First-principles data

HSE06 run on Mg3V2O8 (magnesium orthovanadate) (space group R-3m, no. 166), H at the O position (3-fold site), 1/32 substitution finished: ΔE_sub = 3.85 eV
r2SCAN+SOC run on Zr5SnSb2 (space group C2/c, no. 15), In at the Sn position, 1/4 substitution (remark: doubtful: it includes the strain energy of another functional's geometry) finished: ΔE_sub = 0.27 eV
HSE06 run on Ba3Zr2TaO9 (space group P-3m1, no. 164), Y at the Zr position, 1/4 substitution finished: ΔE_sub = -0.98 eV
BEEF-vdW run on Y6SbP2Se3 (space group P-1), S substituting for P, 1 in 6 (remark: doubtful: it includes the strain energy of another functional's geometry) finished: ΔE_sub = -0.47 eV
GGA-PBEsol run on Zr3TiN (space group R-3m, no. 166), Hf at the Ti position, 1/7 substitution finished: ΔE_sub = -0.08 eV
HSE06 run on perovskite RbUO3, Na at the Rb position, 1/8 substitution finished: ΔE_sub = 0.35 eV
GGA-PBEsol run on ScSbSeTe2, Br at the Se position in a sheet, 1/4 substitution finished: ΔE_sub = 0.42 eV
r²SCAN run on InAl2NAs2 (space group Cm, no. 8), Si at the N position, 1/6 substitution finished: ΔE_sub = 2.16 eV
GGA-PBEsol run on Na3TeF (space group Pm-3m, no. 221), S at the Te position, 1/8 substitution finished: ΔE_sub = -0.08 eV
HSE06 run on NiAg7 (space group Fm-3m), Cd substituting for Ag (next to 12 Ag), 1 in 28 (remark: doubtful: it includes the strain energy of another functional's geometry) finished: ΔE_sub = -0.25 eV
HSE06 run on YZrAs (space group P4/nmm, no. 129), Bi at the As position, 1/8 substitution finished: ΔE_sub = 1.50 eV
MACE-MPA-0 (machine-learned potential) run on Sr2MgRhO6 (space group R-3, no. 148), Eu at the Sr position, 1/6 substitution (remark: not the ground state) finished: ΔE_sub = -1.06 eV
BEEF-vdW run on CuRh2O4 (space group I4_1/amd, no. 141), Cl at the O position, 1/16 substitution (remark: doubtful: it includes the strain energy of another functional's geometry) finished: ΔE_sub = 1.30 eV
r²SCAN run on Pu4As3P (space group Pm-3m), Sb substituting for P, 1 in 4 finished: ΔE_sub = 0.88 eV
r²SCAN run on YNiSi (space group I4_1md, no. 109), Co at the Ni position, 1/10 substitution finished: ΔE_sub = 0.72 eV
HSE06 run on ScIn3S6 (space group R3), Se substituting for S (site 2 of 2), 1 in 18 (remark: doubtful: it includes the strain energy of another functional's geometry) finished: ΔE_sub = 0.19 eV